* Pt<sub>4</sub>SnGe (space group #15): r2SCAN mean Bader effective charge Q<sub>B</sub> of Pt -0.49 e, mean Bader effective charge Q<sub>B</sub> of Sn 1.03 e, mean Bader effective charge Q<sub>B</sub> of Ge 0.92 e
* La<sub>4</sub>Ru<sub>2</sub>Ag (space group #9): r2SCAN mean atomic volume 28 Å^3/atom
* V2I3Br3 (space group Pm): r2SCAN+U+rVV10 electron m* at 17° relative to the a–b plane normal 3.5 m0, electron effective mass in a direction tilted 17 degrees from the a axis 4.4 m0, effective electron mass in the b direction 15 m0
* Mg<sub>8</sub>In (space group #139): r2SCAN unscreened Drude ħω_p 6.74 eV, lowest of the three principal unscreened plasma energies 6.60 eV, lowest-energy plasmon 11.26 eV, LSPR quality factor −ε′/ε″ (λ = 633 nm) 2.6, fraction of incident sunlight absorbed by an opaque specimen 12 %, daylight transmittance of a 10 nm film 21 %
* EuInCl<sub>3</sub> (space group #63): r2SCAN+rVV10 N<sub>V</sub> (300 K) 2.6e+21 cm^-3, energy separation to the next valence band of the same spin 0.00 eV, absolute energy difference between the majority- and minority-spin VBMs 2.85 eV
* Ca4Sb6O19 (space group I23): r2SCAN shifted to the HSE06 gap refractive index extrapolated to infinite wavelength 1.81, electronic part of the relative permittivity (ε<sub>el</sub>) 3.28, real refractive index (589 nm) 1.84, Abbe's number 44, lowest photon energy with direct absorption coefficient α<sub>dir</sub> ≥ 1 μm⁻¹ 5.10 eV, calculated absorption edge offset above E<sub>g</sub> 0.88 eV
* Ca<sub>2</sub>Ni<sub>3</sub>PdSn<sub>4</sub> (space group #115): r2SCAN density of states at the Fermi energy 0.50 per eV per atom
* CsRe<sub>3</sub>Se<sub>4</sub>Br<sub>2</sub> (space group #14): r2SCAN+rVV10 cesium 5p occupation number per atom 6.0, band center ε_5p − E<sub>VBM</sub> of occupied Cs states -7.78 eV, rhenium 5d occupation number per atom 5.6, band center ε_5d − E<sub>VBM</sub> of occupied Re states -2.97 eV, selenium 4p occupation number per atom 4.4, band center ε_4p − E<sub>VBM</sub> of occupied Se states -2.88 eV
* Na<sub>2</sub>GaRhO<sub>4</sub> (space group #10): r2SCAN shifted to the HSE06 gap lowest photon energy with direct absorption coefficient α<sub>dir</sub> ≥ 1 μm⁻¹ 3.92 eV, calculated absorption edge offset above E<sub>g</sub> 0.54 eV, lowest photon energy with direct absorption coefficient α<sub>dir</sub> ≥ 10 μm⁻¹ 4.20 eV, absorption coefficient at 589 nm from direct transitions 0.00 per μm, η<sub>max</sub> of an ideal 0.5 μm thick solar cell (direct transitions only) 0.1 %
* ScRu<sub>3</sub>Ga<sub>4</sub> (space group #51): r2SCAN calculated E<sub>gap</sub> 0.0 eV
* ZrBe<sub>2</sub> (space group #191): r2SCAN (remark: metallic, and in good metals electrons carry most of the heat) Pugh ratio (K/G) 1.22, longitudinal wave velocity 7.61 km s⁻¹, shear wave velocity 4.76 km s⁻¹, average sound speed v<sub>avg</sub> 5.24 km s⁻¹, T<sub>D</sub> 653 K, κ<sub>L</sub>,min 1.7 W/mK
* ZrIrPdAl (space group #216): r2SCAN bare plasma frequency ω<sub>pl</sub> 4.73 eV, rms band velocity at the Fermi level 5.30 ×10⁵ m/s, ρλ 12.0 ×10⁻¹⁶ Ω m²